Calculated properties

* hexagonal boron nitride, nearest-neighbor Al_B–O_N pair, at the measured lattice, charge 0, spin 1/2, about Cs symmetry, nucleus: B with 3 N at 1.44 to 1.45 Å, 2.51 Å from the atom with the most spin, mean of 2 alike: r²SCAN on HSE06 geometries (remark: in a test radical the isotropic part was over 25% off the all-electron value) ¹¹B Fermi contact term A_iso -0.67 MHz, b(¹¹B) (A∥ = a + 2b) -0.79 MHz
* rock-salt magnesium oxide, nearest-neighbor B_Mg–V_O pair, charge +2, spin 1/2, about Cs symmetry, nucleus: B with 3 O at 1.40 Å and 3 Mg at 2.44 to 2.45 Å, part of the defect, 4.87 Å from the atom with the most spin: DFT-HSE06 (remark: in a test radical the isotropic part was over 25% off the all-electron value) ¹¹B Fermi contact term A_iso -1.48 MHz, b(¹¹B) (A∥ = a + 2b) 0.70 MHz